Simulation summary

Mo(CH<sub>2</sub>CHCH<sub>2</sub>)* + O* → Mo(CH<sub>2</sub>CCH<sub>2</sub>)* + OH* step on the (321) surface of Mo
functional: optB88-vdW//rev-vdW-DF2
remark: the same calculation in rev-vdW-DF2 missed its lab check
activation barrier from reactants adsorbed at infinite separation: 1.59 eV

Ru(0001) surface reaction step RuF5(s) + BH2(s) → RuF4(s) + BH2F(s), with (s) denoting an adsorbed surface species
functional: r2SCAN+rVV10//rev-vdW-DF2
remark: the same calculation in rev-vdW-DF2 missed its lab check; further bonds break past the saddle
activation barrier from reactants adsorbed at infinite separation: 0.46 eV

elementary step *Al(CH<sub>3</sub>) + *H → *Al + *CH<sub>4</sub> over Rh(111)
functional: r2SCAN+rVV10//rev-vdW-DF2
remark: the same calculation in rev-vdW-DF2 missed its lab check; the slab's lower magnetic state isn't used
activation barrier from reactants adsorbed at infinite separation: 1.70 eV